First-principles data

Formula & Symmetry & Case & Theory & Surface energy [J/m²] \\
\hline
C54 TiSi2(0 0 1) slab & No. 70 & 4.3 Å film & r2SCAN & 1.91 \\